According to HSE, CaLa9Cr5Ti5O30 (space group P1, No. 1) has a largest sphere-integrated Cr moment magnitude of 2.40 μB and a largest sphere-integrated Ti moment magnitude of 0.64 μB. At the HSE level, NiCl6F2 (space group C2/m, No. 12) shows a largest sphere-integrated Ni moment magnitude of 1.58 μB and a largest sphere-integrated Cl moment magnitude of 0.21 μB. At the HSE level, Sr3Fe2SnO9 (space group P-3m1, No. 164) shows a largest sphere-integrated Fe moment magnitude of 3.54 μB. At the HSE level, Sr4YTi3O12 (space group Im-3m, No. 229) shows a largest sphere-integrated O moment magnitude of 0.12 μB. At the HSE level, Li4CuCo5O12 (space group C2/m, No. 12) shows a largest sphere-integrated Co moment magnitude of 1.03 μB, a largest sphere-integrated Cu moment magnitude of 0.57 μB and a largest sphere-integrated O moment magnitude of 0.14 μB. At the HSE level, MnCrO4 (space group P2/c, No. 13) shows a largest sphere-integrated Mn moment magnitude of 2.67 μB and a largest sphere-integrated Cr moment magnitude of 1.74 μB. According to HSE, LiCuF3 (space group Cc, No. 9) has a largest sphere-integrated Cu moment magnitude of 0.82 μB. According to HSE, Fr2LiMoBr6 (space group Fm-3m, No. 225) has a largest sphere-integrated Mo moment magnitude of 2.26 μB.